| compound | space group | system | method | remark | result | observed |
|---|---|---|---|---|---|---|
| SrCuNiF6 | C2, #5 | (100) slab, slab thickness = 5.4 Å | r²SCAN+rVV10 | - | conduction band minimum below the vacuum level 5.3 eV | - |
| Ni5Ge2 | Cccm, #66 | - | r2SCAN meta-GGA | - | cell length a 5.731 Å; lattice parameter b 11.18 Å; unit-cell edge length c 5.054 Å | - |
| Ti2VSi3 | Amm2, #38 | neutral silicon monovacancy (v_Si) (site 2 of 3), 36-atom simulation cell | BEEF-vdW | - | density of electronic states g(E) within roughly 0.4 eV on either side of the Fermi level 0.752 states/eV per atom | - |
| NbCuSe2 | P6_3mc, #186 | (11-20) slab, slab thickness = 5.3 Å | r2SCAN meta-GGA | - | mean NN distance 2.401 Å; slab thickness between the outermost nuclei 4.155 Å; minimum interatomic distance 2.316 Å | - |
| CuGaSiSe4 | I-4, #82 | neutral silicon monovacancy (VSi), 35-atom simulation cell | DFT-LDA | - | theoretical widest DOS gap near the Fermi level EF 0.957 eV; theoretical energy separation between the highest filled and lowest empty states 0.957 eV | - |
| TiW | Pmmn, #59 | - | GGA-PBEsol | - | density of electronic states g(E) within roughly 0.4 eV on either side of the Fermi level 1.214 states/eV per atom | - |
| CsRbHgSn | Amm2, #38 | - | r²SCAN50 | - | theoretical widest DOS gap near the Fermi level EF 2.535 eV; theoretical energy separation between the highest filled and lowest empty states 2.535 eV | - |
| MgNi2 | Fd-3m, #227 | manganese substitutional on nickel (MnNi), substituted fraction x = 1/16 | r2SCAN meta-GGA | doubtful | total spin moment ms of the cell 4.761 Bohr magnetons | - |
| Cu2Ti3CrS8 | R-3m, #166 | neutral antisite copper on the titanium sublattice (CuTi), 28-atom simulation cell | r2SCAN meta-GGA | not the ground state | density of electronic states g(E) within roughly 0.4 eV on either side of the Fermi level 0.306 states/eV per atom; largest atomic spin magnetic moment 2.782 Bohr magnetons | - |
| TiCrN2 | P-3m1, #164 | manganese substitutional on chromium (MnCr) (site 1 of 2), substituted fraction x = 1/12 | PBEsol+DMFT | not the ground state | largest local d moment surviving at long times in the paramagnet 4.359 Bohr magnetons; largest instantaneous d-shell magnetic moment 4.440 Bohr magnetons | - |
| ordered Ge0.75Sn0.25Pb | Cm, #8 | - | r2SCAN meta-GGA | - | theoretical band gap 0.0 eV | - |
| BiSbSeTe2 | - | Sn substituting for Sb in a sheet, 1 in 7 | GGA-PBEsol | doubtful | conduction band minimum below the vacuum level 4.9 eV | - |
| Cu2C3S3 | P-1, #2 | - | GGA-PBEsol | doubtful: the average over energy may be far from the value at the Fermi level itself, and can even change the other way | density of electronic states g(E) within roughly 0.4 eV on either side of the Fermi level 0.215 states/eV per atom | - |
| Rb4SeTe | R-3m | (11-20) surface, 8.7 Å film | r2SCAN meta-GGA | - | ionization potential 3.6 eV | - |
| Sc7NiCl12 | R-3 | Zr substituting for Sc (next to 6 Cl), 1 in 14 | PBEsol0 | - | theoretical energy separation between the highest filled and lowest empty states 1.043 eV; total spin moment ms of the cell 3 Bohr magnetons; largest atomic spin magnetic moment 1.194 Bohr magnetons | - |
| Cu4LaSb3O4S2Se2 | I4mm, #107 | - | GGA-PBEsol | - | mean atomic volume 16 Å^3/atom | - |
| palladium monoselenide (PdSe) | P4_2/mmc, #131 | arsenic substitutional on selenium (AsSe), with 2.78% arsenic | GGA-PBEsol | - | density of electronic states g(E) within roughly 0.4 eV on either side of the Fermi level 0.448 states/eV per atom | - |
| USi2 | I41/amd | (100) surface, 7.7 Å film | BEEF-vdW | - | workfunction 4.0 eV | USi2 (phase not stated): work function 3 eV (thermionic emission) |
| Al6PAs3Sb2 | P3m1, #156 | neutral aluminum monovacancy (VAl) (site 5 of 6), 48 atoms per supercell, pure elements as reference | r²SCAN+D4 | doubtful | energy of formation 3.5 eV | - |
| Ga4AlP3Sb2 | Cm, #8 | indium substitutional on gallium (InGa) (site 2 of 4), substituted fraction x = 1/12 | GGA-PBEsol | - | energy of substitution 0.4 eV | - |
| GaAl4P4As | I-4, #82 | silicon substitutional on phosphorus (SiP), substituted fraction x = 1/16 | r²SCAN+D3(BJ)-ATM+SOC | doubtful: it includes the strain energy of another functional's geometry | energy of substitution 2.9 eV | - |
| In3P2Sb | Cm, #8 | tin substitutional on indium (SnIn) (site 1 of 6), substituted fraction x = 1/18 | HSE06 hybrid DFT | doubtful: it includes the strain energy of another functional's geometry | energy of substitution 1.2 eV | - |
| ordered Ge0.4Si0.6 | C2/c, #15 | (110) slab, 4.7 Å thick hydrogen-passivated film | HSE06 hybrid DFT | - | theoretical band gap 3.3 eV | - |
| Pd7SnGe2 | I4/mmm, #139 | (100) slab, slab thickness = 8.0 Å | r2SCAN meta-GGA | - | workfunction 4.6 eV | - |